- pyrite-type GeN₂, -1% uniaxial strain along [111]: GW (G₀W₀@r²SCAN) calculated energy gap 4.14 eV